Calculated properties

La3ZnSn2 (Cmcm) | r²SCAN+rVV10 | formation energy from the elements -0.75 eV atom⁻¹
trigonal Bi1 Co1 O6 Te1 (P-31c) | DFT (r2SCAN) | formation energy from the elements -1.29 eV atom⁻¹